1. diffusion of the interstitial O along the Σ3 (111)[1-10] symmetric tilt grain boundary in fluorite NiSi2: PBEsol (remark: not checked against measurements) E_segr vs the same defect in bulk NiSi2 (<0 = bound) -1.59 eV